formula & symmetry & case & functional & remark & result \\
\hline
Nb2N & P-31m & dissolved Zr, rich limits set by the pure elements or spontaneous vacancies, ignoring other compounds & RPBE on r2SCAN geometries & the same calculation in r2SCAN missed its lab check & activation energy for Nb-vacancy-mediated diffusion at equilibrium under Nb-rich conditions, referenced to the most stable site 5.63 eV; activation energy for Nb-vacancy-mediated diffusion at equilibrium under N-rich conditions, referenced to the most stable site 4.41 eV \\
hexagonal niobium silicide NbSi2 & P6222 & Pd impurity, rich limits from the elemental reference phases or the onset of spontaneous vacancy formation, neglecting secondary compound phases & r²SCAN & this method missed its lab check; this route is in doubt & activation energy for Nb-vacancy-mediated diffusion at equilibrium under Nb-rich conditions, referenced to the most stable site 10.27 eV; activation energy for Nb-vacancy-mediated diffusion at equilibrium under Si-rich conditions, referenced to the most stable site 6.86 eV \\